DFT results

When an In vacancy in the interface region of Al2O3 on In-terminated InP(001) (3.5 Å into the InP from interface 1, the upper cation-terminated (001) face of InP against Al2O3, site bonded to 4 P) is calculated with r2SCAN (remark: one site in one model; one charge is only metastable; includes a wider rearrangement of the stack; the same calculation in HSE06 missed its lab check), the transition level above valence band of InP (-1/-2) is 1.44 eV.